DFT results

| formula | symmetry | system | theory | remark | result |
|---|---|---|---|---|---|
| Li4ClI3 | Cm | at 0.5 GPa | GGA-PBE | - | calculated direct gap E_g,dir 4.279 eV |
| LiFeP | P4/nmm | +3% uniaxial strain along [001], other dimensions held | r²SCAN | - | average distance from each atom to its closest neighbor 2.376 angstrom; shortest Li nearest-neighbour distance 2.739 angstrom; first-shell Li bond distance (max.) 2.770 angstrom |
| tetragonal ordered Mg0.5Zn0.5O | No. 123 | (100)-plane biaxial strain: -1.5% | rigid-ion Morse (force field) | - | strain energy per atom 4.860 meV atom⁻¹; ⟨σ_∥⟩ (tension positive) -5.704 GPa |
| MnFePtNi | Pmmm | -1% biaxial strain in the (100) plane | GGA-PBEsol | not the ground state | first-shell Fe bond distance (max.) 2.582 angstrom; out-of-plane strain ε_⊥ for the (100) orientation 1.105 % |
| KGdIr2Se6 | P4/mmm | - | PET-OMat-S (machine-learned potential) | without LO-TO splitting | highest phonon wavenumber at q = 0 (without LO–TO splitting) 304 1/cm |
| Cr3Au3C | Fd-3m | - | GGA-PBE | - | atomic volume 14.6 A^3/atom |
| cubic HgF2 | No. 225 | - | PBE0@PBE | - | calculated direct gap E_g,dir 3.752 eV |
| rhombohedral AlInCO | No. 160 | at 20 GPa | GGA-PBEsol | - | electronic DOS in a window of about ±0.2 eV centered on the Fermi energy 0.208 states/eV per atom |
| orthorhombic Al3As2Sb | No. 44 | - | DFT-LDA | - | CBM effective mass 0.35 m₀ |
| rhombohedral AlSc3O6 | No. 146 | +3% [0001] uniaxial strain | GGA-PBE | doubtful | hole effective mass (harmonic mean over directions) 2.106 m₀ |
| orthorhombic CaPbZrTiO6 | No. 39 | - | GGA-PBEsol | - | atomic volume 13.1 A^3/atom |
| NdAu2Ge2 | I4/mmm | - | rSCAN | - | atomic volume 20.7 A^3/atom |